With HSE06 on r2SCAN geometries, we obtain for an O atom (bonded to 1 In and 2 Ga at 1.87 to 2.10 Å) in amorphous InGaZnO4 (cooled at 3 K/ps) (defect-free, quenched sample 1) (remark: such values missed their lab check; a learned potential made the glass) a ¹⁷O QCC (C_Q) of 6.27 MHz.